Calculated properties

PtFe8Ti3 in P3m1, neutral Fe vacancy (site 2 of 4), 36-atom supercell, elemental reference states / SOGGA (remark: doubtful: it includes the strain energy of another functional's geometry) / defect formation energy: 1.91 eV
PdTi6Sb in Pm-3, Ti-site Mg, 4.17% Mg doping / r2SCAN+SOC / density of states within about 0.4 eV of the Fermi energy: 1.069 states/eV per atom
SnZn8Cu4 in C2/m / DFT (r2SCAN) / density of states within about 0.4 eV of the Fermi energy: 0.285 states/eV per atom
InNa3Cl6 in R3, Na-site Pb (site 3 of 3), 1-in-9 replacement / hybrid DFT (HSE06) / substitution energy E_sub: 2.89 eV
half-Heusler PdZrGe in F-43m, Zr-site Hf, 1-in-8 replacement / hybrid DFT (HSE06) (remark: doubtful: it includes the strain energy of another functional's geometry) / substitution energy E_sub: 0.22 eV
lithium manganese(III) oxide in Fddd, Li-site Mg, 1-in-8 replacement / hybrid DFT (HSE06) / lattice parameter a: 8.096 Å / lattice constant b: 8.048 Å / unit-cell parameter c: 9.176 Å / doped-site bond distance d_avg, averaged over the 6 nearest neighbours: 2.090 Å / lattice volume change on a per-atom basis: 1.500 %
MgGa5 in C2/m / BEEF-vdW (remark: doubtful: it includes the strain energy of another functional's geometry) / ΔHf: -0.03 eV/atom
Mg14MnBi in P-6m2, neutral Mn-on-Mg antisite (next to 1 Bi, 10 Mg and 1 Mn), 32-atom cell / hybrid DFT (HSE06) / density of states within about 0.4 eV of the Fermi energy: 0.392 states/eV per atom / spin polarization P close to the Fermi level: -9.59 % / net spin magnetisation per cell: 12.36 μB / maximum spin magnetic moment on a single atom: 4.605 μB
TiCr2Ag2Se6 in P-31m / PBEsol+DMFT / calculated bandgap: 0.55 eV
ZrHf2S3Se3 in P31m / r2SCAN+D3(BJ) / direction-averaged hole mass mh (harmonic mean): 0.331 m_e
V2CGe in R3m / vdW-DF2 / density of states within about 0.4 eV of the Fermi energy: 0.684 states/eV per atom
InCuMgTe3 in Cm / DFT (PBEsol) / θD from the mean sound velocity: 189.2 K / direction-averaged hole mass mh (harmonic mean): 0.203 m_e
(100)-oriented NbCs2SeCl5 surface in I4mm, t_film = 7.3 Å / DFT-LDA / calculated minimum direct band gap: 1.838 eV
ordered AlTa0.5Nb0.5O4 in Cm, neutral He in an interstitial position, cell size N_atoms = 36 / DFT (r2SCAN) / calculated widest band gap in the vicinity of the Fermi level: 4.143 eV / calculated energy gap between occupied and unoccupied states: 4.143 eV
Cs2NiCl5 in I4mm / SevenNet-l3i5+D3(BJ) (machine-learned potential) / compression modulus: 12 GPa
ordered FeGa0.25Al0.75 in Pmmm, Fe-site Zn (next to 6 Al and 2 Ga), 25% Zn doping / DFT (PBEsol) / lattice parameter a: 2.942 Å / lattice constant b: 4.051 Å / unit-cell parameter c: 8.118 Å / doped-site bond distance d_avg, averaged over the 8 nearest neighbours: 2.564 Å / lattice volume change on a per-atom basis: 4.866 %
L10 PtNi, Pt-site Cd, 25% Cd doping / MS-B86bl (remark: doubtful) / density of states within about 0.4 eV of the Fermi energy: 0.863 states/eV per atom / spin polarization P close to the Fermi level: -28.55 % / net spin magnetisation per cell: 3.201 μB / maximum spin magnetic moment on a single atom: 0.692 μB
As2Se3, Br substituting for Se (3-fold site) in a sheet, 1 in 27 / r2SCAN+D3(BJ)-ATM (remark: doubtful) / work function Φ: 4.38 eV
(11-20)-oriented Ru2Mo4NbTi surface in R-3m, t_film = 8.8 Å / DFT (r2SCAN) / calculated bandgap: 0.00 eV
Sc3InGaN5 in R3m, Sn substituting for In, 1 in 4 / r2SCAN+D3(BJ)-ATM+SOC (remark: doubtful: it includes the strain energy of another functional's geometry) / substitution energy E_sub: 0.57 eV
(0001)-oriented MnBa3N3 surface in P6_3/m, t_film = 10.9 Å / optPBE-vdW / density of states within about 0.2 eV of the Fermi energy: 0.474 states/eV per atom / spin polarization P close to the Fermi level: 77.56 % / maximum spin magnetic moment on a single atom: 1.126 μB
(11-20)-oriented Cu4Ag2Pt surface in R3m, t_film = 4.1 Å / HISS / calculated bandgap: 0.00 eV
(11-20)-oriented PtBa surface in P6_3/mmc, t_film = 7.5 Å / hybrid DFT (HSE06) (remark: doubtful) / work function Φ: 2.20 eV
Ru2YGe2 in I4/mmm, Ge-site Si, 1-in-10 replacement / PET-OMAD-S (machine-learned potential) / substitution energy E_sub: -0.68 eV
(11-20)-oriented MoCrCN surface in P3m1, t_film = 7.0 Å / r2SCAN+rVV10 (remark: doubtful: it includes the strain energy of another functional's geometry) / surface energy: 2.99 J/m^2
In2CoSc3 in P4/mmm / PBEsol+DMFT / maximum dynamically screened moment of a d shell in the paramagnetic state: 0.605 μB / max. d-shell μ_inst: 1.511 μB / mass enhancement m*/m: 1.405
ZnPd2V in P4/mmm / DFT (r2SCAN) / lattice parameter a: 2.745 Å / unit-cell parameter c: 7.379 Å
(10-10)-oriented Zn6AuPd2 surface in P-62m, t_film = 12.7 Å / TM / density of states within about 0.2 eV of the Fermi energy: 0.336 states/eV per atom
(11-20)-oriented SnPb4SeTe4 surface in R-3m, t_film = 9.0 Å / SOGGA / ionization potential (IP): 4.59 eV
BaAlSnH, (11-20) film, about 11 Å thick (on the ordered crystal's own axes) / HISS / ionization potential (IP): 4.08 eV
(001)-oriented TiV2O5 surface in Cmcm, t_film = 9.7 Å / DFT (PBEsol) (remark: doubtful: the result may have an error that comes from the set-up or the analysis) / maximum spin magnetic moment on a single atom: 1.424 μB
Y8Si3PTe4 in R-3m, Hf substituting for Y (next to 3 Si and 3 Te), 1 in 16 / DFT (r2SCAN) / density of states within about 0.4 eV of the Fermi energy: 0.241 states/eV per atom